{"formula": "wurtzite zinc oxide", "case": "Ag_Zn–Li_i center, charge +1, Cs symmetry", "xc": "HSE06 at r2SCAN's lattice", "mean distance from Li to 2 O neighbours (for the defect's Li) [Å]": 1.835}